First-principles data

| formula | system | method | remark | result |
|---|---|---|---|---|
| amorphous SiO₂ with a free OH density of 1.4 nm⁻² | etch step (*O)3SiF + H2O(g) → (*O)2SiF(OH) + *OH (H2O breaking the Si-O back bond), Si center, neighbors before reaction F (1.58 Å), O (1.63 Å), O (1.63 Å) and O (1.65 Å), scission of the 1.65 Å bond, 1.45 nm² cell | HSE06-D3(BJ)//r²SCAN+rVV10 | one patch of a glass that a learned potential made; one site of one small amorphous model; the surface is metastable, as it has a lower form | calculated electronic band gap of the thin slab prior to the step, with surface states included 6.94 eV; HOMO level of the slab before the etch step (E_vac = 0) -8.98 eV; energy of the lowest unoccupied state of the initial slab, referenced to vacuum -2.03 eV; calculated Eg of the thin slab at the TS, surface states included 6.51 eV; calculated thin-slab band gap including surface states with the products adsorbed 6.92 eV |
| bare m-HfO₂(1̄11) | reaction NH3 → NH2* + H* (dissociative adsorption), cell area 1.31 nm² | r²SCAN+rVV10 | - | calculated thin-slab band gap with surface states for the starting surface 4.52 eV; calculated thin-slab Eg at the TS including surface states 4.17 eV; calculated band gap of the thin slab with adsorbed products (surface states included) 3.81 eV |
| Si(110), with one H on each top Si atom | etch step (*Si)(*SiH)Si(OH)2 + H2O(g) + NH3(g) → (*Si)Si(OH)3 + *SiH2 + NH3(g) (H2O breaking the Si-Si chain bond, with NH3 as the proton's relay; once the site has reacted with 1 H2O), 1.25 nm² cell | HSE06-D3(BJ)//r²SCAN+rVV10 | its k-points omit Γ, so the gap may be too wide | calculated electronic band gap of the thin slab prior to the step, with surface states included 2.48 eV; HOMO level of the slab before the etch step (E_vac = 0) -5.43 eV; energy of the lowest unoccupied state of the initial slab, referenced to vacuum -2.95 eV |